Calculated properties

Calculations on MgZn$_{2}$HgSe$_{4}$ (Fmm2) with hybrid DFT (HSE06) yield a ρ of 5.493 g/cm3 and an average distance from each atom to its closest neighbor of 2.515 angstrom. With DFT (r2SCAN), we obtain for HfV3Cd2C2 (P3m1) a ρ of 8.410 g/cm3, an average distance from each atom to its closest neighbor of 2.287 angstrom, a lattice parameter a of 3.072 angstrom, a lattice parameter c of 14.01 angstrom and a mean distance d$_{avg}$ of the 12 nearest atoms from the Cd site of 3.040 angstrom. Calculations on Zr$_{6}$GaN (R-3) with DFT (r2SCAN) yield a ρ of 6.604 g/cm3, an average distance from each atom to its closest neighbor of 2.349 angstrom, a lattice parameter a of 8.487 angstrom, a lattice parameter c of 7.632 angstrom and a mean radius of the first coordination shell around the zirconium site of 2.245 angstrom. With DFT (r2SCAN), we obtain for NbCr$_{3}$Al$_{2}$C$_{2}$ (P3m1) a ρ of 5.729 g/cm3, an average distance from each atom to its closest neighbor of 2.160 angstrom, a lattice parameter a of 2.904 angstrom, a lattice parameter c of 12.97 angstrom and a mean distance d$_{avg}$ of the 3 nearest atoms from the Nb site of 2.174 angstrom. Calculations on In$_{5}$N$_{4}$P (I-4m2) with DFT (r2SCAN) yield a ρ of 6.322 g/cm3, an average distance from each atom to its closest neighbor of 2.218 angstrom, a lattice parameter a of 3.683 angstrom, a lattice parameter c of 25.60 angstrom and a mean radius of the first coordination shell around the indium site of 2.191 angstrom. Calculations on La$_{2}$RuTiO$_{6}$ (P4/mmm) with DFT (r2SCAN) yield a ρ of 7.036 g/cm3, an average distance from each atom to its closest neighbor of 2.102 angstrom, a lattice parameter a of 3.979 angstrom, a lattice parameter c of 7.790 angstrom and a mean distance d$_{avg}$ of the 9 nearest atoms from the La site of 2.773 angstrom. With DFT (r2SCAN), we obtain for Fe7Pt (Pmmm) a ρ of 9.839 g/cm3, an average distance from each atom to its closest neighbor of 2.479 angstrom, a lattice parameter a of 2.899 angstrom, a unit-cell parameter b of 4.161 angstrom, a lattice parameter c of 8.199 angstrom and a mean distance d$_{avg}$ of the 8 nearest atoms from the Pt site of 2.563 angstrom. Calculations on MnNi2Sb (P4/mmm) with DFT (r2SCAN) yield a ρ of 8.868 g/cm3, an average distance from each atom to its closest neighbor of 2.658 angstrom, a lattice parameter a of 3.910 angstrom, a lattice parameter c of 3.602 angstrom and a mean distance d$_{avg}$ of the 12 nearest atoms from the Sb site of 2.694 angstrom. With DFT (r2SCAN), we obtain for MoZrCN (P4mm) a ρ of 7.701 g/cm3, an average distance from each atom to its closest neighbor of 2.175 angstrom, a lattice parameter a of 3.184 angstrom, a lattice parameter c of 9.071 angstrom and a mean distance d$_{avg}$ of the 6 nearest atoms from the Mo site of 2.255 angstrom. With DFT (r2SCAN), we obtain for YGaCO (R-3m) a ρ of 5.664 g/cm3, an average distance from each atom to its closest neighbor of 2.096 angstrom, a lattice parameter a of 3.476 angstrom, a lattice parameter c of 31.38 angstrom and a mean radius of the first coordination shell around the gallium site of 1.930 angstrom. With DFT-PBEsol, we obtain for lanthanum scandate (R-3c) a ρ of 5.889 g/cm3, an average distance from each atom to its closest neighbor of 2.134 angstrom, a lattice parameter a of 5.740 angstrom, a lattice parameter c of 13.75 angstrom and a mean distance d$_{avg}$ of the 6 nearest atoms from the Sc site of 2.083 angstrom. When LaScO3 (perovskite, Pnma) is measured, the density is 5.786 g/cm³ (from unit-cell volume). With DFT (r2SCAN), we obtain for hcp palladium a ρ of 11.74 g/cm3, an average distance from each atom to its closest neighbor of 2.742 angstrom, a lattice parameter a of 2.742 angstrom, a lattice parameter c of 4.622 angstrom and a smallest separation between any palladium atom and another atom of 2.742 angstrom. Experimentally, Pd (Fm-3m) has a density of 12 g/cm³ (near STP).